First-principles data

formula & symmetry & system & method & result \\
\hline
BiIn2Te3 (bismuth indium telluride) & P-3m1 & (0001) face & r2SCAN+rVV10 & surface energy 0.43 J m⁻² \\
Rh4Zn3As (rhodium zinc arsenide) & P4/mmm & - & r²SCAN & mean atomic volume 13.4 Å^3/atom \\